Ba₃GeO₅ (#140); r²SCAN; mean atomic volume 17.3 Å3/atom
trirutile zinc antimonate; Boltzmann equation in r2SCAN; fraction of the phonon thermal conductivity carried by interband tunneling at 300 K (r2SCAN BTE) 1.89 %; κL,max/κL,min (r2SCAN, 300 K) 1.06; κ_lat along the lowest-conductivity axis (T = 300 K, r²SCAN) 18.87 W/m-K; mean relative phonon linewidth at 300 K (r2SCAN) 1.1 %; average κL at 300 K (BTE, r2SCAN) 19.24 W/m-K
InAl₂P₃ (#36); HSE; computed min. direct gap 2.74 eV; computed band gap including spin-orbit coupling 2.51 eV; crystallographic density Dx 3.29 g/cm³; decomposition energy (negative if stable) 4 meV/atom
LaRhTeO₆ (#163); AMSET without the carriers' screening of phonons (r2SCAN's bands fitted to HSE06's, with spin-orbit coupling); polar optical phonon (POP) fraction of intrinsic electron scattering at 600 K 88 %; best-to-worst-axis S²σ ratio at 600 K from AMSET, at the electron concentration that maximizes the best-axis S²σ 3.0; peak n-type thermoelectric power factor S²σ at 600 K along the most favorable axis, from AMSET 3.3 μW/(cm K²); AMSET n-type conductivity at 600 K for n = 10¹⁹ cm⁻³ 1 S/cm; electron drift mobility μ computed using AMSET at a carrier density of 10¹⁹ cm⁻³ and 600 K 1 cm²/(V s)
LiLaTe2 (R-3m); r²SCAN; crystallographic density Dx 5.18 g/cm³; decomposition energy (negative if stable) 23 meV/atom; E_coh per atom 4.12 eV atom⁻¹
Hf₂N₂S (#71); HSE06+D3; computed Eg 3.15 eV
Ac₆OsO₁₂ (#148); r²SCAN; formation enthalpy -3.13 eV atom⁻¹
Li₂Pt₂Sn (#2); r2SCAN+rVV10; net magnetic moment μ 0.00 μ_B/atom
AgSn4Se5 (I4/m); r2SCAN+rVV10; elastic shear modulus 23 GPa; modulus of elasticity in tension 60 GPa
Ti₂VPd (#123); r²SCAN; largest atomic magnetic moment 1.28 Bohr magnetons; Js 0.00 T; magnitude of the spin polarization at the Fermi level 0.00 %; FM stabilisation energy against the most favourable competing order -17 meV per magnetic atom
TiPtGa (#194); r²SCAN; formation enthalpy -0.89 eV atom⁻¹
HgCd5O6 (C2/m); r²SCAN (remark: without scattering by electrons); κ_lat along the a axis at 300 K from the phonon Boltzmann equation in r2SCAN 4.12 W/m-K; κ_lat,b (300 K, BTE, r2SCAN) 3.93 W/m-K; phonon thermal conductivity along the c axis at 300 K from r2SCAN Boltzmann transport calculations 4.00 W/m-K; lattice contribution to the thermal conductivity at 300 K (directional average, single isotope per element, r2SCAN + BTE) 4.05 W/m-K; lattice thermal conductivity along the most conductive direction at 300 K (BTE, r2SCAN) 4.22 W/m-K
orthorhombic Bi2Se3 (Pnma); r2SCAN+rVV10; elastic shear modulus 14 GPa; modulus of elasticity in tension 36 GPa [measured: Bi2Se3 (rhombohedral, R-3m): Young's modulus 58.6 GPa (298 K, 360 nm polycrystalline (001)-oriented film on sapphire, nanoindentation)]
Ag₃Mo₃O₉(AsO₄) (#2), (1-11) surface plane; r²SCAN; γ_surf 0.47 J/m²
RbRhPb4 (I4/mcm); r²SCAN; formation enthalpy -0.21 eV atom⁻¹
K3In4Bi4 (C2/m); r2SCAN+rVV10; formation enthalpy -0.32 eV atom⁻¹